Computed values

At the r2SCAN shifted to the HSE06 gap level, fergusonite samarium orthoniobate (remark: 4f levels left out) shows a direct absorption onset at α = 1 μm⁻¹ of 5.37 eV, a theoretical absorption onset energy minus bandgap of 0.12 eV, a direct absorption onset at α = 10 μm⁻¹ of 5.73 eV, a direct optical absorption coefficient α at λ = 589 nm of 0.00 per μm and an ideal solar conversion efficiency of a 0.5 micron thick PV cell without phonon-assisted absorption of 0.0 %.